compound; space group; method; mean atomic volume [Å^3/atom]
HfOS; P213; DFT (PBEsol); 15.1
indium gallium phosphide InGa2P3; Imm2, #44; DFT (PBEsol); 21.7
C3 Ge1 Si4; Cm, #8; DFT (PBE); 12.8
Ge3 Si2 Zr1; I-4m2, #119; DFT (PBE); 24.4